First-principles data

With DFT-PBEsol, we obtain for EuSrTi2O6 [I-42m] (pressurized to 6 GPa) a density of states within about 0.2 eV of the Fermi level of 1.023 states/eV per atom, a spin polarisation near the Fermi level of 86.53 % and a largest spin moment on one atom of 6.422 μB. Calculations on LaLi5 [F-43m] with BEEF-vdW yield a volume of 22.6 Å³/atom. Calculations on vysotskite (palladium sulfide) (-1.2% axial strain in the [100] direction) with r2SCAN0 yield a theoretical smallest direct gap of 1.937 eV. As measured, unstrained PdS (P42/m) has a band gap of 1.6 eV. With DFT-HSE06, we obtain for In2Al4As5Bi [P3m1] ((0001)-plane biaxial strain: -1.5%) a volume of 25.5 Å³/atom. Calculations on ScMnCl5 [C2/c] (parallel spin alignment) with DFT-PBEsol yield a lattice constant a of 9.722 Å, a lattice constant b of 9.488 Å, a lattice constant c of 9.575 Å, a density of 2.408 g/cm³ and a mean distance to the nearest neighbour of 2.364 Å. Calculations on Hg2ZnSe2Te [I-4m2] with DFT-PBEsol (remark: doubtful) yield a lattice constant c of 18.39 Å. With PET-OMat-S (machine-learned potential), we obtain for SnSi3C2Ge2 [Cm] a lowest optical phonon at the zone centre (negative if imaginary) of 72.51 cm⁻¹. With rVV10, we obtain for SnSe [P21/m] (-1% uniaxial strain along [100]) a lattice constant a of 4.352 Å, a lattice constant b of 4.335 Å, a lattice constant c of 6.278 Å, a density of 5.798 g/cm³, a mean distance to the nearest neighbour of 2.791 Å and a shortest distance from Sn to its first shell of neighbours of 2.791 Å. Measurements on unstrained SnSe (Pnma) find a density of 6.18 g/cm³ (theoretical (fully dense) density).